Relaxed structures from a DFT study of the reaction O-Ni(iPr-amd)* + H2S → O-Ni(SH)* + HiPr-amd (co-reactant's ligand exchange; following O-H* + Ni(iPr-amd)2 → O-Ni(iPr-amd)* + HiPr-amd; the grafted Ni is bonded to one O and one OH of the surface; iPr-amd = N,N'-diisopropylacetamidinato) on α-cristobalite SiO2(101) with 4.9 single silanols per nm²

They can include metastable forms and reference structures, such as a clean host or a free molecule. Learned potentials proposed many of the starting structures, and made any amorphous part.

A slab (H16NiO64SSi32), relaxed in r2SCAN+rVV10 with the first 40 atoms held:
114
Lattice="12.8567 0 0 -2.0524 12.6918 0 0 0 27.5" pbc="T T F"
H 7.08 2.814 6
H 3.353 5.987 6
H -0.375 9.16 6
H 8.755 12.333 6
H 1.73 0.184 6.474
H 10.859 3.357 6.474
H 7.132 6.53 6.474
H 3.405 9.703 6.474
O 5.86 1.102 7.332
O 2.133 4.275 7.332
O 11.262 7.448 7.332
O 7.535 10.621 7.332
Si 6.589 2.542 7.355
Si 2.862 5.715 7.355
Si -0.866 8.888 7.355
Si 8.264 12.061 7.355
Si 2.254 0.294 7.843
O 9.266 0.518 7.774
Si 11.383 3.467 7.843
O 5.539 3.691 7.774
Si 7.656 6.64 7.843
O 1.812 6.864 7.774
Si 3.929 9.813 7.843
O 10.942 10.037 7.774
O 0 2.816 7.898
O 9.129 5.989 7.898
O 5.402 9.162 7.898
O 1.675 12.335 7.898
Si 5.232 0.017 8.345
O 2.383 1.84 8.29
Si 1.505 3.19 8.345
O 11.512 5.013 8.29
Si 10.634 6.363 8.345
O 7.785 8.186 8.29
Si 6.907 9.536 8.345
O 4.058 11.358 8.29
O 7.806 2.577 8.414
O 4.078 5.75 8.414
O 0.351 8.923 8.414
O 9.48 12.096 8.414
Si 9.111 1.722 8.844
Si 5.377 4.893 8.849
Si 1.65 8.061 8.849
Si 10.773 11.239 8.847
O 10.408 2.68 8.859
O 6.679 5.847 8.862
O 2.946 9.026 8.866
O -0.771 12.184 8.866
O 1.538 3.829 9.824
O 10.651 7.024 9.817
O 6.931 10.153 9.829
O 5.273 0.6 9.869
O 8.952 1.139 10.333
O 5.178 4.3 10.335
O 1.457 7.456 10.335
O 10.519 10.68 10.34
O 0.083 2.164 11.233
O 1.639 11.716 11.242
Si 4.582 0.383 11.307
Si 0.87 3.579 11.266
O 9.168 5.439 11.267
Si 9.994 6.826 11.278
O 5.39 8.634 11.335
Si 6.274 9.99 11.293
O -0.139 4.786 11.61
O 9.022 8.061 11.623
O 5.373 11.298 11.571
O 3.658 1.651 11.665
Si 9.427 1.443 11.849
Si 5.7 4.57 11.846
Si 1.938 7.66 11.866
Si 10.998 10.883 11.866
O -0.408 10.177 12.034
O 10.867 0.773 12.15
O 9.593 3.017 12.133
O 7.153 3.913 12.066
O 5.823 6.147 12.143
O 3.412 7.085 12.123
O 2 9.251 12.199
Si 1.116 10.581 12.25
O -1.652 12.441 12.243
Si 12.421 1.13 12.375
O 2.033 3.573 12.391
Si 8.685 4.338 12.357
O 11.179 6.796 12.378
Si 4.959 7.487 12.406
O 7.43 9.972 12.41
O 5.642 0.196 12.549
O 8.296 0.803 12.802
Si 3.401 2.811 12.776
O 4.648 3.829 12.835
Si -0.383 5.91 12.754
O 0.897 6.904 12.84
Si 8.746 9.133 12.816
Si 5.153 12.312 12.819
O 9.997 10.161 12.888
O -0.201 1.808 13.838
O 1.292 11.297 13.762
O 8.799 4.901 13.864
O 5.283 7.945 13.916
Ni 3.175 11.435 14.124
H 0.688 1.748 14.209
O 3.094 2.161 14.235
O -0.716 5.206 14.177
H 9.662 5.151 14.211
H -0.426 4.299 14.315
O 8.578 8.437 14.257
O 4.969 11.66 14.257
H 4.712 8.588 14.39
H 7.693 8.131 14.487
H 0.834 10.897 14.513
H 3.828 1.93 14.809
H 2.154 9.133 15.17
S 3.219 9.862 15.568

A slab (H16NiO64SSi32, net moment 2 μB), relaxed in r2SCAN+rVV10 with the first 40 atoms held:
114
Lattice="12.8567 0 0 -2.0524 12.6918 0 0 0 27.5" pbc="T T F"
H 7.08 2.814 6
H 3.353 5.987 6
H -0.375 9.16 6
H 8.755 12.333 6
H 1.73 0.184 6.474
H 10.859 3.357 6.474
H 7.132 6.53 6.474
H 3.405 9.703 6.474
O 5.86 1.102 7.332
O 2.133 4.275 7.332
O 11.262 7.448 7.332
O 7.535 10.621 7.332
Si 6.589 2.542 7.355
Si 2.862 5.715 7.355
Si -0.866 8.888 7.355
Si 8.264 12.061 7.355
Si 2.254 0.294 7.843
O 9.266 0.518 7.774
Si 11.383 3.467 7.843
O 5.539 3.691 7.774
Si 7.656 6.64 7.843
O 1.812 6.864 7.774
Si 3.929 9.813 7.843
O 10.942 10.037 7.774
O 0 2.816 7.898
O 9.129 5.989 7.898
O 5.402 9.162 7.898
O 1.675 12.335 7.898
Si 5.232 0.017 8.345
O 2.383 1.84 8.29
Si 1.505 3.19 8.345
O 11.512 5.013 8.29
Si 10.634 6.363 8.345
O 7.785 8.186 8.29
Si 6.907 9.536 8.345
O 4.058 11.358 8.29
O 7.806 2.577 8.414
O 4.078 5.75 8.414
O 0.351 8.923 8.414
O 9.48 12.096 8.414
Si 5.378 4.891 8.846
Si 1.651 8.063 8.845
Si 10.781 11.241 8.849
Si 9.105 1.717 8.857
O 10.408 2.674 8.862
O 6.678 5.848 8.864
O 2.948 9.024 8.867
O -0.771 12.193 8.865
O 5.234 0.667 9.818
O 1.547 3.843 9.819
O 10.644 7.008 9.825
O 6.902 10.18 9.824
O 5.18 4.285 10.328
O 1.46 7.454 10.331
O 8.927 1.14 10.355
O 10.617 10.673 10.354
O 0.109 2.184 11.232
Si 4.648 0.489 11.302
Si 0.884 3.604 11.263
O 9.237 5.384 11.318
Si 10.012 6.803 11.297
O 5.478 8.576 11.325
Si 6.277 9.986 11.302
O 1.83 11.746 11.375
O 3.605 1.675 11.636
O -0.128 4.812 11.603
O 9.019 8.024 11.642
O 5.278 11.207 11.644
Si 5.72 4.532 11.834
Si 1.981 7.652 11.846
Si 9.434 1.366 11.882
Si -1.756 10.898 11.88
O 7.172 3.874 12.044
O 10.912 0.743 12.092
O 5.866 6.106 12.136
O 3.446 7.033 12.079
O -0.276 10.27 12.128
O 9.575 2.938 12.22
O 2.112 9.237 12.175
Si 1.277 10.595 12.338
O -1.602 12.462 12.254
O 5.844 0.563 12.367
Si 12.445 1.137 12.359
O 2.037 3.621 12.4
Si 8.697 4.285 12.385
O 11.213 6.826 12.382
Si 4.99 7.439 12.37
O 7.479 10.003 12.377
Si 3.392 2.823 12.762
O 4.662 3.815 12.833
Si -0.351 5.934 12.753
O 0.934 6.926 12.842
Si 8.79 9.153 12.792
Si 5.064 12.33 12.81
O 8.415 0.608 12.873
O 10.079 10.136 12.858
O -0.213 1.819 13.828
O 8.763 4.866 13.892
O 5.262 7.964 13.877
O 1.571 11.114 13.907
H 0.675 1.775 14.202
O 3.086 2.165 14.222
H 9.615 5.137 14.248
O -0.666 5.228 14.18
O 4.711 11.662 14.216
H -0.405 4.308 14.292
O 8.615 8.507 14.26
H 4.522 8.079 14.496
H 7.742 8.164 14.477
H 0.872 10.923 14.543
H 3.835 1.872 14.745
Ni 3.393 10.633 14.839
H 1.721 8.482 15.124
S 2.789 8.852 15.858

A slab (H16NiO64SSi32, net moment 2 μB), relaxed in r2SCAN+rVV10 with the first 40 atoms held:
114
Lattice="12.8567 0 0 -2.0524 12.6918 0 0 0 27.5" pbc="T T F"
H 7.08 2.814 6
H 3.353 5.987 6
H -0.375 9.16 6
H 8.755 12.333 6
H 1.73 0.184 6.474
H 10.859 3.357 6.474
H 7.132 6.53 6.474
H 3.405 9.703 6.474
O 5.86 1.102 7.332
O 2.133 4.275 7.332
O 11.262 7.448 7.332
O 7.535 10.621 7.332
Si 6.589 2.542 7.355
Si 2.862 5.715 7.355
Si -0.866 8.888 7.355
Si 8.264 12.061 7.355
Si 2.254 0.294 7.843
O 9.266 0.518 7.774
Si 11.383 3.467 7.843
O 5.539 3.691 7.774
Si 7.656 6.64 7.843
O 1.812 6.864 7.774
Si 3.929 9.813 7.843
O 10.942 10.037 7.774
O 0 2.816 7.898
O 9.129 5.989 7.898
O 5.402 9.162 7.898
O 1.675 12.335 7.898
Si 5.232 0.017 8.345
O 2.383 1.84 8.29
Si 1.505 3.19 8.345
O 11.512 5.013 8.29
Si 10.634 6.363 8.345
O 7.785 8.186 8.29
Si 6.907 9.536 8.345
O 4.058 11.358 8.29
O 7.806 2.577 8.414
O 4.078 5.75 8.414
O 0.351 8.923 8.414
O 9.48 12.096 8.414
Si 1.648 8.063 8.846
Si 10.781 11.241 8.846
Si 9.106 1.717 8.86
O 10.408 2.674 8.863
Si 5.377 4.893 8.857
O 6.681 5.847 8.864
O 2.949 9.021 8.867
O -0.771 12.193 8.865
O 5.219 0.652 9.829
O 1.537 3.851 9.811
O 10.638 7.005 9.826
O 6.96 10.166 9.824
O 1.423 7.479 10.335
O 10.607 10.667 10.346
O 8.931 1.139 10.36
O 5.18 4.342 10.364
O 0.122 2.16 11.219
Si 4.637 0.449 11.314
Si 0.876 3.593 11.253
O 9.245 5.344 11.3
Si 10.005 6.773 11.292
O 5.466 8.541 11.252
Si 6.289 9.939 11.269
O 1.824 11.7 11.377
O -0.16 4.779 11.598
O 8.992 7.979 11.646
O 5.289 11.169 11.561
O 3.602 1.627 11.687
Si 9.424 1.339 11.896
Si 5.685 4.55 11.892
Si 1.954 7.637 11.852
Si 11.082 10.884 11.873
O 3.428 7.021 12.012
O 10.914 0.749 12.113
O 7.15 3.914 12.091
O -0.301 10.244 12.123
O 2.088 9.21 12.243
O 9.522 2.905 12.269
O 5.807 6.112 12.292
O -1.611 12.444 12.257
O 5.844 0.488 12.377
Si 12.456 1.132 12.364
O 2.043 3.632 12.366
Si 8.688 4.283 12.4
O 11.202 6.808 12.38
Si 4.944 7.473 12.358
O 7.435 9.925 12.406
Si 1.25 10.57 12.357
Si -0.371 5.902 12.75
Si 3.36 2.798 12.791
O 0.927 6.872 12.836
Si 8.782 9.11 12.796
O 10.04 10.131 12.836
Si 5.071 12.241 12.765
O 8.415 0.525 12.863
O 4.644 3.772 12.86
O -0.174 1.819 13.823
O 5.118 8.099 13.846
O 8.812 4.911 13.888
O 1.478 11.13 13.922
H 5.036 9.053 13.969
O 4.709 11.442 14.11
H 0.737 1.83 14.152
O 2.937 2.18 14.229
H 9.697 5.084 14.23
O -0.718 5.192 14.168
H -0.4 4.294 14.311
O 8.679 8.478 14.276
H 7.955 7.872 14.457
H 0.701 11.129 14.492
H 3.555 1.744 14.835
Ni 3.16 11.645 15.017
S 4.101 0.093 16.437
H 5.089 0.377 17.303

A slab (H16NiO64SSi32), relaxed in r2SCAN+rVV10 with the first 40 atoms held:
114
Lattice="12.8567 0 0 -2.0524 12.6918 0 0 0 27.5" pbc="T T F"
H 7.08 2.814 6
H 3.353 5.987 6
H -0.375 9.16 6
H 8.755 12.333 6
H 1.73 0.184 6.474
H 10.859 3.357 6.474
H 7.132 6.53 6.474
H 3.405 9.703 6.474
O 5.86 1.102 7.332
O 2.133 4.275 7.332
O 11.262 7.448 7.332
O 7.535 10.621 7.332
Si 6.589 2.542 7.355
Si 2.862 5.715 7.355
Si -0.866 8.888 7.355
Si 8.264 12.061 7.355
Si 2.254 0.294 7.843
O 9.266 0.518 7.774
Si 11.383 3.467 7.843
O 5.539 3.691 7.774
Si 7.656 6.64 7.843
O 1.812 6.864 7.774
Si 3.929 9.813 7.843
O 10.942 10.037 7.774
O 0 2.816 7.898
O 9.129 5.989 7.898
O 5.402 9.162 7.898
O 1.675 12.335 7.898
Si 5.232 0.017 8.345
O 2.383 1.84 8.29
Si 1.505 3.19 8.345
O 11.512 5.013 8.29
Si 10.634 6.363 8.345
O 7.785 8.186 8.29
Si 6.907 9.536 8.345
O 4.058 11.358 8.29
O 7.806 2.577 8.414
O 4.078 5.75 8.414
O 0.351 8.923 8.414
O 9.48 12.096 8.414
Si 9.11 1.724 8.843
Si 5.378 4.894 8.848
Si 1.65 8.062 8.847
O 10.409 2.679 8.861
O 6.679 5.848 8.862
O 2.947 9.027 8.865
Si 10.771 11.236 8.851
O -0.772 12.182 8.866
O 1.506 3.814 9.832
O 10.688 7.023 9.811
O 6.934 10.16 9.827
O 5.274 0.595 9.871
O 8.93 1.164 10.339
O 5.181 4.316 10.341
O 1.466 7.456 10.331
O 10.515 10.663 10.341
O 9.166 5.43 11.225
O 1.613 11.729 11.238
Si 4.571 0.385 11.306
O 0.098 2.161 11.31
Si 0.866 3.586 11.298
Si 10.016 6.806 11.256
O 5.411 8.619 11.318
Si 6.278 9.986 11.287
O -0.141 4.796 11.649
O 9.028 8.041 11.563
O 5.374 11.286 11.583
O 3.673 1.666 11.664
Si 9.419 1.441 11.855
Si 5.708 4.573 11.851
Si 1.948 7.674 11.86
Si 10.992 10.853 11.871
O -0.408 10.159 12.033
O 10.85 0.745 12.114
O 7.168 3.923 12.061
O 3.423 7.091 12.115
O 9.59 3.01 12.185
O 5.839 6.148 12.176
O 2.019 9.268 12.178
Si 1.112 10.583 12.248
Si 8.704 4.347 12.34
O -1.683 12.408 12.251
Si 12.397 1.102 12.411
O 2.059 3.598 12.389
O 11.165 6.774 12.385
Si 4.965 7.491 12.402
O 7.438 9.959 12.405
O 5.631 0.176 12.551
O 8.285 0.799 12.804
Si 3.411 2.819 12.783
O 4.67 3.828 12.845
Si -0.365 5.934 12.793
O 0.906 6.935 12.835
Si 8.739 9.083 12.768
Si 5.148 12.307 12.824
O 10 10.093 12.89
O 8.984 4.924 13.831
O 1.288 11.298 13.757
O 12.526 1.701 13.905
O 5.278 7.988 13.907
H 8.74 5.833 14.044
O 8.473 8.252 14.139
Ni 3.173 11.457 14.093
H 0.534 1.955 14.244
O 3.104 2.166 14.237
O -0.525 5.304 14.267
O 4.959 11.671 14.27
H 7.556 8.291 14.446
H 4.65 8.591 14.362
H 11.488 4.89 14.473
H 0.885 10.861 14.522
H 3.832 1.9 14.801
S 3.104 9.85 15.473
H 4.038 10.312 16.322

A slab (H16NiO64SSi32, net moment 2 μB), relaxed in r2SCAN+rVV10 with the first 40 atoms held:
114
Lattice="12.8567 0 0 -2.0524 12.6918 0 0 0 27.5" pbc="T T F"
H 7.08 2.814 6
H 3.353 5.987 6
H -0.375 9.16 6
H 8.755 12.333 6
H 1.73 0.184 6.474
H 10.859 3.357 6.474
H 7.132 6.53 6.474
H 3.405 9.703 6.474
O 5.86 1.102 7.332
O 2.133 4.275 7.332
O 11.262 7.448 7.332
O 7.535 10.621 7.332
Si 6.589 2.542 7.355
Si 2.862 5.715 7.355
Si -0.866 8.888 7.355
Si 8.264 12.061 7.355
Si 2.254 0.294 7.843
O 9.266 0.518 7.774
Si 11.383 3.467 7.843
O 5.539 3.691 7.774
Si 7.656 6.64 7.843
O 1.812 6.864 7.774
Si 3.929 9.813 7.843
O 10.942 10.037 7.774
O 0 2.816 7.898
O 9.129 5.989 7.898
O 5.402 9.162 7.898
O 1.675 12.335 7.898
Si 5.232 0.017 8.345
O 2.383 1.84 8.29
Si 1.505 3.19 8.345
O 11.512 5.013 8.29
Si 10.634 6.363 8.345
O 7.785 8.186 8.29
Si 6.907 9.536 8.345
O 4.058 11.358 8.29
O 7.806 2.577 8.414
O 4.078 5.75 8.414
O 0.351 8.923 8.414
O 9.48 12.096 8.414
Si 5.378 4.893 8.845
Si 1.651 8.063 8.843
Si 9.104 1.718 8.857
O 10.408 2.673 8.863
O 6.679 5.849 8.863
O 2.949 9.024 8.866
Si 10.781 11.238 8.852
O -0.772 12.192 8.866
O 5.236 0.662 9.82
O 1.521 3.827 9.83
O 10.679 7.009 9.819
O 6.903 10.18 9.826
O 5.184 4.303 10.334
O 1.463 7.456 10.327
O 8.906 1.157 10.357
O 10.614 10.657 10.354
Si 4.645 0.485 11.302
O 0.132 2.173 11.307
Si 0.888 3.603 11.296
O 9.232 5.373 11.265
Si 10.035 6.778 11.275
O 5.495 8.562 11.325
Si 6.281 9.979 11.301
O 1.818 11.746 11.373
O 3.616 1.68 11.637
O -0.125 4.81 11.644
O 9.028 7.996 11.598
O 5.281 11.191 11.659
Si 5.735 4.533 11.838
Si 1.991 7.655 11.839
Si 9.432 1.358 11.879
Si -1.758 10.867 11.883
O 10.9 0.708 12.043
O 7.192 3.878 12.031
O 3.458 7.026 12.055
O -0.272 10.249 12.124
O 5.887 6.104 12.175
O 2.136 9.242 12.163
O 9.579 2.925 12.255
Si 1.28 10.586 12.334
O -1.627 12.426 12.266
O 5.842 0.545 12.369
Si 12.421 1.104 12.389
O 2.066 3.631 12.406
Si 8.723 4.285 12.358
O 11.201 6.788 12.392
Si 4.992 7.434 12.37
O 7.489 9.988 12.376
Si 3.412 2.823 12.771
O 4.691 3.808 12.838
Si -0.329 5.946 12.792
O 0.947 6.944 12.834
Si 8.787 9.106 12.755
Si 5.066 12.325 12.815
O 8.414 0.602 12.874
O 10.085 10.072 12.857
O 12.498 1.707 13.889
O 8.962 4.871 13.857
O 5.227 7.969 13.885
O 1.573 11.1 13.904
H 8.737 5.79 14.039
H 0.486 2.021 14.226
O 3.13 2.164 14.231
O 8.524 8.344 14.168
O 4.727 11.668 14.231
O -0.478 5.311 14.267
H 4.451 8.154 14.439
H 11.55 4.862 14.464
H 7.612 8.387 14.478
H 0.862 10.936 14.534
H 3.89 1.91 14.759
Ni 3.391 10.671 14.866
S 2.678 8.9 15.828
H 3.623 8.822 16.784
